1. amorphous mixed oxide of indium, gallium and zinc in the atomic proportions 2:3:1, O atom (bonded to 3 Ga; 3.06 Å from the defect) at an O vacancy (charge 0; the missing O was bonded to 2 In and 2 Ga; nearest metals Ga at 1.6 Å, In at 2.0 Å, In at 2.2 Å, Ga at 2.2 Å and Zn at 3.5 Å): HSE06 on r²SCAN geometries (remark: such values missed their lab check; a learned potential made the glass) oxygen-17 quadrupolar coupling C_Q 6.43 MHz
2. quartz (silicon dioxide) (P3221, no. 154), complex of substitutional S on the O site and a native O interstitial, charge +1, spin 1/2, about C1 symmetry, nucleus: S with 1 O at 1.57 Å and 1 Si at 2.17 Å, part of the defect and with the most spin: PBEsol on HSE06 geometries (remark: the isotropic part lacks core polarization) isotropic ³³S hyperfine constant 12.3 MHz, anisotropic ³³S hyperfine parameter b (A∥ = a + 2b) 68.9 MHz
3. indium gallium oxide (amorphous, 3 In per 1 Ga), In atom (neighbours O at 2.08, 2.08, 2.14, 2.18 and 2.29 Å; nearest metal In at 3.11 Å; 3.27 Å from the defect) at an O vacancy with one H 3.2 Å away (charge 0; as H on metal; the missing O was bonded to 4 In; the metals nearest to the vacant site are In at 1.9 Å, In at 2.0 Å, In at 2.4 Å, In at 3.8 Å and In at 3.8 Å): HSE06 on r²SCAN geometries (remark: not checked against measurements; a learned potential made the glass; it may ionize in a larger cell; this method's Ga and In couplings were 30 to 70% too small in two measured radicals; the isotropic part lacks core polarization; this form is never the stable one in HSE06) A_iso(¹¹⁵In) 171 MHz, weakest principal hyperfine coupling to the indium-115 nucleus 167 MHz, intermediate-magnitude principal value of the ¹¹⁵In hyperfine tensor 167 MHz, A_max(¹¹⁵In) (hyperfine principal value of largest magnitude) 180 MHz
4. amorphous mixed oxide of indium, gallium and zinc in the atomic proportions 1:4:1, O atom (bonded to 1 In and 2 Ga; 2.92 Å from the defect) at an O vacancy holding one H (charge +1; as H on metal; the missing O was bonded to 1 In, 1 Ga and 1 Zn; nearest metals Ga at 1.9 Å, In at 2.2 Å, Zn at 2.2 Å, Ga at 3.4 Å and Ga at 3.6 Å): LAK on r²SCAN geometries (remark: such values missed their lab check; a learned potential made the glass) oxygen-17 quadrupolar coupling C_Q 5.32 MHz
5. indium gallium oxide (amorphous, 1 In per 2 Ga), Ga atom (bonded to 5 O; 3.35 Å from the defect) at an O vacancy (charge +2; the missing O was bonded to 2 In and 1 Ga; nearest metals In at 2.2 Å, In at 2.3 Å, Ga at 2.8 Å, Ga at 3.3 Å and Ga at 3.5 Å): HSE06 on r²SCAN geometries (remark: such values missed their lab check; a learned potential made the glass; includes a lasting rearrangement of the glass) ⁷¹Ga quadrupole coupling constant (C_Q) 24.2 MHz
6. the gas-phase protolysis SnH3Cl + H2 → SnH4 + HCl: transition-state theory with Eckart tunneling on CCSD(T)//ωB97X-D3(BJ) (remark: the same calculation in ωB97M-V missed its lab check on rates; its basis overbinds saddles with such heavy atoms, so the barrier is probably too low) common logarithm of the high-pressure limiting rate coefficient in cm³ molecule⁻¹ s⁻¹ at 100 °C -38.9, common logarithm of the high-pressure limiting rate coefficient in cm³ molecule⁻¹ s⁻¹ at 200 °C -33.1, common logarithm of the high-pressure limiting rate coefficient in cm³ molecule⁻¹ s⁻¹ at 300 °C -29.3, common logarithm of the high-pressure limiting rate coefficient in cm³ molecule⁻¹ s⁻¹ at 400 °C -26.6
7. amorphous MgSiO3 network, one He atom, deepest energy well in a single cell, centered 2.35 Å from the closest atom of the undisturbed matrix, with a closest contact of 2.35 Å between He and Mg: r²SCAN on r²SCAN+rVV10 geometries (remark: not checked against measurements; a learned potential made the glass) solution energy (relative to the free gas, negative if bound) 0.08 eV
8. zinc-blende ZnS (F-43m), Ag on Zn's site, net spin 2 μB at charge +1 and 1 μB at charge 0: DFT-HSE06 offset ΔQ of the potential energy curve minima for charge states +1 and 0 2.15 amu^½ Å, largest single-atom relaxation between charge states +1 and 0 0.09 Å
9. silicon-I, complex of a substitutional Zn dopant and an interstitial Cr atom, charge 0, spin 2, about Cs symmetry, nucleus: Zn with 4 Si at 2.28 to 2.53 Å and 1 Cr at 2.45 Å, part of the defect, 2.45 Å from the atom with the most spin: PBEsol on HSE06 geometries (remark: the isotropic part lacks core polarization) isotropic hyperfine coupling constant of ⁶⁷Zn 2.37 MHz, axial hyperfine parameter b(⁶⁷Zn) (where A∥ = a + 2b) -1.06 MHz
10. O interstitial near the interfaces of a Hf0.5Zr0.5O2/SiO2/Si(001) gate stack, 0.1 Å from interface 4 into the Si, lower (001) Si face in contact with SiO2, 2×Si bonds for Q = 0, 2×Si bonds for Q = -2: TASK (remark: one site in one model; one charge is only metastable; the defect moves or rebonds away from this site; not converged with the cell's size; its depth differs with its charge; the same calculation in HSE06 missed its lab check) E(0/-2) − EV, with EV of Si 2.02 eV, E(-1/-2) − EV, with EV of Si 2.04 eV
11. Pd substituting for one Si atom at a depth of 0.6 Å in Co/Si-terminated CoSi(100): BEEF-vdW on rescaled rev-vdW-DF2 geometries (remark: the same calculation in rev-vdW-DF2 missed its lab check on pure metals; the clean slab may be magnetic) energy to replace one silicon atom with palladium using the elemental solids as reservoirs 1.59 eV
12. inward diffusion of N at the stepped Ru(10-15) surface, the most weakly bound atom of an adsorbed layer of 9.9 N atoms/nm² (10 per cell), with the others left on the surface, from its most stable site up to 2.15 Å deep to that 2.15 to 4.3 Å deep: r²SCAN+rVV10 + harmonic transition-state theory on rescaled rev-vdW-DF2 geometries and vibrations (remark: not checked against measurements) decimal logarithm of the rate constant k in reciprocal seconds at 200 °C -9.2, decimal logarithm of the rate constant k in reciprocal seconds at 300 °C -5.3, decimal logarithm of the rate constant k in reciprocal seconds at 400 °C -2.6
13. elementary step MoO2Br2* → MoOBr2* + O* on the Si termination of Mo3Si(110) at 7.4 nm⁻² Br precoverage, in-plane cell area 1.35 nm²: r²SCAN+rVV10//rev-vdW-DF2 (remark: the same calculation in rev-vdW-DF2 missed its lab check on clean surfaces' barriers; the layer rearranges into a higher form than its reference, and a lower one may exist; any barrier to entering the layer is left out; no saddle, and the path may rise further) E_max(proposed path) − E(gas-phase reactant) 0.03 eV
14. BaTiO3 (P4mm), (100) surface, tetragonal perovskite structure, 15.9 Å slab, relaxed in the 1×1 cell, cut between atomic planes 1.99 Å apart, with Ti and O outermost on one side and Ba and O on the other, on the side cut with Ba and O outermost, for the Ba atom 0.05 Å below the outermost atom: DFT-r2SCAN (remark: in r2SCAN the structure is unstable, or nearly so, even before it's strained; may depend on the slab's thickness) vertical shift from the bulk lattice site (positive towards the vacuum) -0.10 Å, in-plane displacement from the bulk position 0.01 Å, Bader effective charge Q 1.56 e, minimum Ba-O distance 2.7 Å
15. one oxygen atom on suspended monolayer 1H-MoS2 with a single top-side sulfur vacancy: r²SCAN+rVV10 (remark: barely checked against measurements) binding energy at the most stable site (relative to the free atom, positive if bound) 7.11 eV, adsorption energy referenced to ½ O2, at the deepest site -4.31 eV, deepest-site energy referenced to an adatom on the defect-free sheet -3.73 eV
16. alpha-aluminium oxide, substitutional vanadium on the Al site, charge 0, spin 1, about C3 symmetry, nucleus: Al with 6 O at 1.85 to 1.97 Å, 2.81 Å from the atom with the most spin, mean of 3 alike: DFT-HSE06 (remark: the isotropic part lacks core polarization) ²⁷Al Fermi contact coupling A_iso 2.63 MHz, b(²⁷Al) = (A∥ − A_iso)/2 0.86 MHz
17. CH3CH(CH3)NC(CH2)NCH(CH3)CH3 loss from surface-bound Co(CH3CH(CH3)NC(CH2)NCH(CH3)CH3), with both fragments remaining adsorbed, on Co/Si-terminated CoSi2(110): rev-vdW-DF2 (remark: the saddle has no imaginary mode on a rigid slab; the barrier may be too low, as DFT didn't follow the whole path) cobalt-carbon distance in the activated complex (bond being broken) 3.06 Å, Q_ads^TS (Bader, net) -1.63 e, zero-point energy correction to the forward activation energy -0.05 eV
18. amorphous mixed oxide of indium, gallium and zinc in the atomic proportions 2:1:1, O atom (bonded to 4 In; 3.55 Å from the defect) at an O vacancy (charge +2; the missing O was bonded to 3 In and 1 Zn; nearest metals In at 2.2 Å, In at 2.4 Å, In at 2.4 Å, Zn at 2.9 Å and Ga at 3.5 Å): DFT-r2SCAN (remark: such values missed their lab check; a learned potential made the glass; includes a lasting rearrangement of the glass) oxygen-17 quadrupolar coupling C_Q -1.99 MHz, EFG tensor asymmetry 0.58
19. clean monoclinic HfO2(001) surface, C atom (bonded to H, O and 2 C) of intact adsorbed iPrOH, adsorbed at a surface density of 0.95 × 10¹⁴ per cm²: r²SCAN ΔSCF on r²SCAN+rVV10 geometries (remark: its lab check passed, but had no case like this; the surface is metastable, as it has a lower form; at best metastable, as a reacted form is lower; a bond of the surface opens) C 1s binding energy (referenced to the vacuum level of the adsorbate-free surface, calibrated to one measured line) 292.69 eV
20. antiparallel bilayer MgCl2 with AbC AcB stacking, stacking listed bottom to top, anions in uppercase: HSE06-D3(BJ) on r²SCAN+rVV10 geometries (remark: not checked against measurements) ΔV (top vacuum − bottom vacuum) -9.5 mV
21. the gas-phase dissociative ionization e⁻ + La(allyl)3 → La(allyl)2 + allyl⁺ + 2 e⁻: ωB97M-V//ωB97X-D3(BJ) (remark: not checked against measurements) Eth (thermochemical, 0 K) 11.11 eV
22. N on O's site near the interface of amorphous Al2O3 on amorphous InGaZn4O7, 2.2 Å into the amorphous InGaZn4O7 from interface 1: TASK (remark: one site in one model; one charge is only metastable; the glass itself may hold the carrier; includes a wider rearrangement of the stack; the same calculation in HSE06 missed its lab check) +4/+3 trap level above the valence band edge of amorphous InGaZn4O7 -0.28 eV
23. amorphous mixed oxide of indium, gallium and zinc in the atomic proportions 1:3:2, O atom (bonded to 2 In and 1 Zn; 3.80 Å from the defect) at an O vacancy (charge 0; the missing O was bonded to 2 In and 2 Zn; nearest metals Zn at 1.4 Å, In at 1.8 Å, Zn at 2.3 Å, In at 3.1 Å and Zn at 3.2 Å): DFT-r2SCAN (remark: such values missed their lab check; a learned potential made the glass) oxygen-17 quadrupolar coupling C_Q 5.17 MHz, EFG tensor asymmetry 0.49
24. rutile TiO2 (P42/mnm), Al on Ti's site: DFT-HSE06 (remark: the host's gap is unsure; set by a bond between the host's own atoms, which hardly bind the guest; not checked against measurements) (+1/-1) CTL above the VBM 0.54 eV, (+1/-1) CTL below the CBM 2.88 eV